First-principles data

formula	space group	measured	functional	result
Mg2Co	P6222	-	MACE-MPA-0 (machine-learned potential)	second-order elastic constant C44 16.52 GPa; maximum zone-centre phonon frequency ω_max of the modelled cell 282.3 cm^-1
beta-MgCl2	P-3m1	-	vdW-DF-cx	second-order elastic constant C44 6.36 GPa; VRH Poisson's ratio 0.227
CoAl3	R-3m	-	PET-OMat-S (machine-learned potential)	second-order elastic constant C44 50.45 GPa; VRH Poisson's ratio 0.288; isotropic aggregate VP 6.513 km/s; polycrystalline transverse sound velocity 3.556 km/s; ΘD (elastic) 485.7 K
Zn2PBr	P3m1	-	PBEsol+D3(BJ)	second-order elastic constant C44 6.84 GPa; VRH Poisson's ratio 0.348
ordered InSb0.125P0.375As0.5	R3m	-	PET-OMAD-S (machine-learned potential)	second-order elastic constant C44 22.79 GPa; maximum zone-centre phonon frequency ω_max of the modelled cell 297.6 cm^-1; alloy formation enthalpy from the R3m parent compounds In2PAs and In2SbAs 9.607 meV per atom; VRH Poisson's ratio 0.296; HV (empirical estimate) 3.945 GPa; isotropic aggregate VP 4.112 km/s
Ta2N	P-31m	Ta2N (phase not stated): Debye temperature 231 K	PET-MAD-S 1.6 (machine-learned potential)	second-order elastic constant C44 146.0 GPa; VRH Poisson's ratio 0.296; isotropic aggregate VP 5.014 km/s; polycrystalline transverse sound velocity 2.701 km/s; ΘD (elastic) 378.4 K
BaHfSbBi	R3m	-	PET-OMat-S (machine-learned potential)	second-order elastic constant C44 38.45 GPa; VRH Poisson's ratio 0.279; isotropic aggregate VP 3.135 km/s; polycrystalline transverse sound velocity 1.736 km/s; ΘD (elastic) 178.5 K
ordered HgS0.2Se0.8	R3m	-	PET-MAD-S 1.6 (machine-learned potential)	second-order elastic constant C44 10.91 GPa; VRH Poisson's ratio 0.378; isotropic aggregate VP 2.877 km/s; polycrystalline transverse sound velocity 1.273 km/s; ΘD (elastic) 139.2 K
Ru3Co2NiAl6	P-3m1	-	SevenNet-0 (machine-learned potential)	second-order elastic constant C44 44.78 GPa; VRH Poisson's ratio 0.378; isotropic aggregate VP 6.176 km/s; polycrystalline transverse sound velocity 2.735 km/s; ΘD (elastic) 393.9 K
HfMoCN	P3m1	-	MACE-MPA-0 (machine-learned potential)	second-order elastic constant C44 45.14 GPa
SnSb2Se2Te2	R3m	-	PET-OMat-S+D3(BJ) (machine-learned potential)	second-order elastic constant C44 26.43 GPa
InGaS3	R32	-	PET-MAD-S 1.6 (machine-learned potential)	second-order elastic constant C44 18.51 GPa; VRH Poisson's ratio 0.364; isotropic aggregate VP 5.160 km/s; polycrystalline transverse sound velocity 2.389 km/s; ΘD (elastic) 294.3 K
ordered YSc1.5Al0.5N3	P3m1	-	SevenNet-0+D3(BJ) (machine-learned potential)	second-order elastic constant C44 105.6 GPa
YScAlN3	P3m1	-	PET-OMat-S (machine-learned potential)	second-order elastic constant C44 109.3 GPa
ordered Mg0.2Cd0.8Se	I-4m2	-	MACE-MPA-0 (machine-learned potential)	second-order elastic constant C44 20.19 GPa
Sc2VN3	P-3m1	-	PET-OMat-S (machine-learned potential)	second-order elastic constant C44 170.8 GPa; VRH Poisson's ratio 0.194; isotropic aggregate VP 9.502 km/s; polycrystalline transverse sound velocity 5.855 km/s; ΘD (elastic) 879.8 K
In2GaTe2Se	P3m1	-	PET-OMAD-S (machine-learned potential)	second-order elastic constant C44 20.28 GPa
CdSnP2	P3m1	CdSnP2 (chalcopyrite, I-42d): Debye temperature 264 K	PET-OMat-S (machine-learned potential)	second-order elastic constant C44 21.34 GPa; VRH Poisson's ratio 0.312; isotropic aggregate VP 4.176 km/s; polycrystalline transverse sound velocity 2.185 km/s; ΘD (elastic) 243.8 K
Ag2HgSiTe4	I-42m	-	MACE-MPA-0 (machine-learned potential)	second-order elastic constant C44 16.46 GPa; VRH Poisson's ratio 0.349; isotropic aggregate VP 2.912 km/s; polycrystalline transverse sound velocity 1.401 km/s; ΘD (elastic) 146.5 K
YPtCd	I4mm	-	PET-OMat-S (machine-learned potential)	second-order elastic constant C44 24.70 GPa; VRH Poisson's ratio 0.342; isotropic aggregate VP 3.484 km/s; polycrystalline transverse sound velocity 1.707 km/s; ΘD (elastic) 205.3 K
ordered In0.5Ga0.5S0.25Se0.75	P3m1	-	PET-OMat-S+D3(BJ) (machine-learned potential)	second-order elastic constant C44 8.01 GPa
GaAlNP	R3m	-	PBE	second-order elastic constant C44 51.71 GPa
ordered CdGe0.5Si0.5O3	R3	-	MACE-MPA-0 (machine-learned potential)	second-order elastic constant C44 28.62 GPa; maximum zone-centre phonon frequency ω_max of the modelled cell 698.8 cm^-1; VRH Poisson's ratio 0.340; isotropic aggregate VP 6.018 km/s; polycrystalline transverse sound velocity 2.966 km/s; ΘD (elastic) 442.2 K
In2Ga5P5As2	R3m	-	GFN1-xTB (tight binding)	second-order elastic constant C44 29.79 GPa